Computed values

* MgZrN2 [R-3m]: r2SCAN elastic stiffness coefficient c44 100.6 GPa, frequency of the highest optical mode at Γ in the computed cell 643.0 1/cm, ν_VRH 0.215, longitudinal wave speed c_L in a polycrystal 8.438 km s⁻¹, polycrystalline shear wave velocity 5.083 km s⁻¹, elastic Debye temperature θ_D 742.6 K
* InGa6P5As2 [R3m, rhombohedral]: PET-OMat-S (machine-learned potential) elastic stiffness coefficient c44 35.64 GPa, ν_VRH 0.247, empirically estimated Vickers hardness 6.101 GPa, longitudinal wave speed c_L in a polycrystal 5.211 km s⁻¹, polycrystalline shear wave velocity 3.021 km s⁻¹, elastic Debye temperature θ_D 353.8 K
* CaRh3SnGe [P-6m2, hexagonal]: HSE06 elastic stiffness coefficient c44 77.54 GPa, ν_VRH 0.293, longitudinal wave speed c_L in a polycrystal 5.237 km s⁻¹, polycrystalline shear wave velocity 2.836 km s⁻¹, elastic Debye temperature θ_D 356.9 K
* Rb2MgCl2Br2 [I4/mmm, tetragonal]: MACE-MPA-0 (machine-learned potential) elastic stiffness coefficient c44 5.43 GPa, ν_VRH 0.293, longitudinal wave speed c_L in a polycrystal 3.076 km s⁻¹, polycrystalline shear wave velocity 1.665 km s⁻¹, elastic Debye temperature θ_D 174.0 K